First-principles data

ordered W0.75Mo0.25Se2 (P-6m2, hexagonal) by r²SCAN+rVV10 (remark: doubtful: it includes the strain energy of another functional's geometry) → formation energy -0.6 eV/atom
MnGe2SSe2 (Imm2) by MACE-MPA-0 (machine-learned potential) → volume 21 Å³/atom